First-principles data

CaThBr6 (space group C2/m); DD-r2SCANH+SOC; calculated band-gap energy 6.22 eV
CuGa₂Sc (space group #166); PBEsol; mean density of states in a window of roughly ±0.2 eV centred on E_F 0.404 states/eV per atom; mean Fermi speed 6.112 10⁵ m/s; polycrystalline shear modulus in the Voigt-Reuss-Hill approximation 49.21 GPa; VRH-averaged elastic modulus E 125.4 GPa; C11 196.1 GPa; C12 66.74 GPa
C₂Nb₃P (space group #194); revTPSS; mean density of states in a window of roughly ±0.4 eV centred on E_F 0.444 states/eV per atom
ZrRh (space group Pnma), on the lattice of ZrAl; r2SCAN; electron-phonon resistivity at 300 K 50.5 μΩ-cm
BiBrCaS₂ (space group #12), (010) biaxial strain, ε = +2%; r2SCAN (remark: without LO-TO splitting); maximum zone-center phonon frequency (no LO-TO splitting) 300 cm-1
Rb3K3Hg3TeSe2 (space group Imm2); PET-OMAD-S+D3(BJ) (machine-learned potential); Γ-point frequency of the computational cell's topmost phonon branch 140.0 cm-1; ΔE_mix vs. F4̄3m RbKHgTe and F4̄3m RbKHgSe -3.223 meV atom⁻¹
YSi2TaO8 (space group I-4); PBEsol; K_0 232 GPa
CsKRb2Mg4Sb4 (space group I4mm); RS-DDH; calculated band-gap energy 1.84 eV
BClSe (space group #38), +1% axial strain in the [010] direction; HSE06+BSE; binding energy of the lowest zero-momentum exciton 1.031 eV; lowest bright exciton energy 1.911 eV
MgPbSb₄Si₂ (space group #82), cell parameters taken from MgCdSi₂Sb₄; HSE12s; calculated band-gap energy 0.00 eV
PbSi₇ (space group #146); PET-OMAD-S (machine-learned potential) (remark: without LO-TO splitting); maximum zone-center phonon frequency (no LO-TO splitting) 463 cm-1
AuPtTi₆ (space group #200); rSCAN; cell volume per atom 16.1 Å^3/atom
ordered In₀.₇₅Al₀.₂₅As (space group #156), +1.5% biaxial strain in (0001), no Poisson relaxation; PBEsol (remark: without LO-TO splitting); maximum zone-center phonon frequency (no LO-TO splitting) 336 cm-1
ordered Cd₀.₅Zn₀.₅S (space group #31); SevenNet-l3i5 (machine-learned potential); enthalpy of formation -0.72 eV atom⁻¹
Ti2W5 (space group R-3m); r2SCAN; mass density 15.17 g cm⁻³; mean nearest-neighbor separation 2.683 Å; lattice constant a 4.479 Å; c-axis lattice parameter 19.18 Å; mean distance d_avg of the 8 nearest atoms from the Ti site 2.763 Å
CrHfN₃W (space group #156); r2SCAN+rVV10; mean density of states in a window of roughly ±0.2 eV centred on E_F 0.424 states/eV per atom